amorphous HfO₂ on an amorphous InGa₃Zn₂O₈ substrate, Hf atom (bonded to 5 O at 2.01 to 2.28 Å and 1 Hf at 3.26 Å; 2.1 Å from the defect's centre; 2.5 Å into the amorphous HfO2 from the interface) at an O vacancy (charge 0; 1.1 Å into the amorphous HfO2 from the interface) in a stack; hybrid DFT (HSE06) (remark: one small model of the interface); ground-state IAO charge of Hf: 1.22 e
(2×1)-reconstructed Ge(100) surface with each dimer atom capped by a single F, etch step (*Ge)GeF3 + HCl(g) → *GeH + GeClF3(g) (HCl breaking the last Ge-Ge back bond; once the site has reacted with 2 F2), 1.28 nm² supercell; RPBE//r2SCAN+rVV10 (remark: r2SCAN+rVV10 missed its lab check on barriers; a better way to the gas may need less; other bonds change too); overall energy barrier (largest increase from any state to a subsequent one, including desorption): 1.76 eV
Al(Me-amd)(CH₃)₂(ads) → Al(CH₃)₂(ads) + Me-amd(ads) on Co(0001), Me-amd: N,N'-dimethylacetamidinate; harmonic transition-state theory on r2SCAN+rVV10//rev-vdW-DF2 (remark: the same calculation in rev-vdW-DF2 missed its lab check on barriers); log10(k1/s⁻¹), forward step, T = 200 °C: 10.5; log10(k1/s⁻¹), forward step, T = 300 °C: 11.0; log10(k1/s⁻¹), forward step, T = 400 °C: 11.3; base-10 logarithm of the per-site reverse rate constant in s⁻¹ at 300 °C and unit coverages: 11.3; common logarithm of the reaction probability per molecule striking the surface from the gas at 300 °C: 0.0
corundum (Al₂O₃), Zn–Ge defect pair (ZnAl–GeAl), charge -1, spin 1/2, about C3 symmetry, nucleus: Al with 6 O at 1.83 to 1.99 Å, 2.82 Å from the atom with the most spin, mean of 3 alike; r2SCAN on HSE06 geometries (remark: this charge is never the stable one; the isotropic part lacks core polarization); ²⁷Al isotropic hyperfine coupling constant: -4.02 MHz; ²⁷Al anisotropic hyperfine constant b (A∥ = a + 2b): 0.48 MHz
threefold-coordinated Si (three Si neighbours) with added SH, close to the interface of HfO₂ on Si(001), 0.7 Å deep in Si, interface 2, bottom Si(001)/HfO₂ interface; DFT (r2SCAN) (remark: one site in one model; shallow levels aren't counted; a lower structure may be missing; the passivant also bonds to other atoms; a nearby site is lower; a lower state of another sort isn't counted; its depth differs with its charge); most stable charge state over the full Si bandgap: 0.00 e
bare GaN (101̄0) substrate, Cl atom (in Cl2HSi; bonded to Si) of reacted SiHCl3 (split into Cl2HSi (on Ga and N) and Cl (on Ga)), at a coverage of 1.01/nm²; PBEsol ΔSCF on r2SCAN+rVV10 geometries (remark: its lab check passed, but had no case like this; other products may be lower); binding energy Eb of the chlorine 2p3/2 level with respect to the vacuum level of the surface without adsorbates (calibrated to one measured line): 204.86 eV
wurtzite AlN in P63mc, Mg on Al's site next to a vacancy of Al, net spin 3 μB at charge -1 and 2 μB at charge -2; HISS (remark: the spin is unsure; the pair isn't bound at some charges; such values missed their lab check); relaxation energy in charge state -1, from the equilibrium geometry of charge state -2: 0.80 eV; S (q = -1, from the q = -2 geometry): 12; energy of the effective phonon mode at charge -1, 1D configuration coordinate for the -1/-2 transition: 60 meV; relaxation energy in charge state -2, from the equilibrium geometry of charge state -1: 0.85 eV; S (q = -2, from the q = -1 geometry): 12; energy of the effective phonon mode at charge -2, 1D configuration coordinate for the -1/-2 transition: 63 meV
gaseous NiCl2(OMe2), name: dichloro(dimethyl ether)nickel; G0W0@ωB97X-D3(BJ)//ωB97X-D3(BJ) (remark: not checked against measurements); binding energy of the occupied level numbered 1 from the HOMO, degenerate sets counted once: 10.4 eV; binding energy of the occupied level numbered 2 from the HOMO, degenerate sets counted once: 10.7 eV; binding energy of the occupied level numbered 3 from the HOMO, degenerate sets counted once: 10.9 eV; binding energy of the occupied level numbered 4 from the HOMO, degenerate sets counted once: 10.9 eV; binding energy of the occupied level numbered 5 from the HOMO, degenerate sets counted once: 10.9 eV; binding energy of the occupied level numbered 6 from the HOMO, degenerate sets counted once: 11.3 eV